Calculated properties

Formula; Symmetry; System; Method; Result
layered lithium cobalt oxide; -; (11-20)-oriented surface, 8.5 Å film; r2SCAN; electron affinity (EA) 4.43 eV
TaGe2; P6222; (0001) surface, 13.5 Å film; PBE; WF 4.50 eV